Computed values

(01-12) GeSi4Cl2 surface [P-3m1] / r2SCAN+D4 / surface formation energy 0.8 J m⁻²